First-principles data

At the DFT (r2SCAN) level, YZrSn (I4/mmm) shows a ρ_calc of 6.27 g/cm3, an E_hull (compound itself excluded from the hull) of 27 meV per atom, a cohesion energy of 5.04 eV atom⁻¹ and an electronic density of states at the Fermi level N(EF) of 0.57 per eV per atom. According to HSE06+D3, Nd4O4Se3 (Amm2) has a ρ_calc of 6.89 g/cm3 and an E_hull (compound itself excluded from the hull) of -19 meV per atom. Measurements on Nd4O4Se3 (Amm2) find a density of 6.86 g/cm³ (X-ray density). According to DFT (r2SCAN), Al6C3N2 (R-3m) has a ρ_calc of 3.15 g/cm3, an E_hull (compound itself excluded from the hull) of 58 meV per atom and a cohesion energy of 5.58 eV atom⁻¹. Experiment gives it a density of 3.076 g/cm³ (X-ray density, X-ray diffraction). At the DFT (r2SCAN) level, ZnBeO2 (I-42d) shows a ρ_calc of 4.93 g/cm3, an E_hull (compound itself excluded from the hull) of 43 meV per atom and a cohesion energy of 5.00 eV atom⁻¹. At the DFT (r2SCAN) level, zinc-blende beryllium monosulfide (F-43m) shows a ρ_calc of 2.35 g/cm3, an E_hull (compound itself excluded from the hull) of -1225 meV per atom and a cohesion energy of 4.59 eV atom⁻¹. Experiment gives it a density of 2.37 g/cm³ (cubic, theoretical density) and a cohesive energy of 824 kJ/mol (heats of formation). At the r2SCAN+rVV10 level, CuBe2GaSe4 (I-42m) shows a ρ_calc of 5.05 g/cm3, an E_hull (compound itself excluded from the hull) of 25 meV per atom and a cohesion energy of 3.94 eV atom⁻¹. At the DFT (r2SCAN) level, C15 CaPd2 shows a ρ_calc of 7.45 g/cm3, an E_hull (compound itself excluded from the hull) of -78 meV per atom, a cohesion energy of 4.14 eV atom⁻¹ and an electronic density of states at the Fermi level N(EF) of 0.55 per eV per atom. At the DFT (r2SCAN) level, ScTi4N5 (R-3m) shows a ρ_calc of 5.20 g/cm3, an E_hull (compound itself excluded from the hull) of 3 meV per atom, a cohesion energy of 6.65 eV atom⁻¹ and an electronic density of states at the Fermi level N(EF) of 0.38 per eV per atom. At the DFT (r2SCAN) level, HgPb4 (R-3m) shows a ρ_calc of 11.33 g/cm3, an E_hull (compound itself excluded from the hull) of 18 meV per atom, a cohesion energy of 2.32 eV atom⁻¹ and an electronic density of states at the Fermi level N(EF) of 0.52 per eV per atom. Measurements on Hg0.2Pb0.8 (fcc solid solution, Fm-3m) find a density of 11.8 g/cm³ (X-ray density). According to r2SCAN+rVV10, SbSe2 (C2/m) has a ρ_calc of 5.64 g/cm3, an E_hull (compound itself excluded from the hull) of -2 meV per atom and a cohesion energy of 2.98 eV atom⁻¹. According to DFT (r2SCAN), In4GeSe4 (Pa-3) has a ρ_calc of 5.51 g/cm3, an E_hull (compound itself excluded from the hull) of 15 meV per atom and a cohesion energy of 3.21 eV atom⁻¹. According to r2SCAN+rVV10, Sb2TeCl (R-3m) has a ρ_calc of 5.23 g/cm3, an E_hull (compound itself excluded from the hull) of 36 meV per atom and a cohesion energy of 2.74 eV atom⁻¹.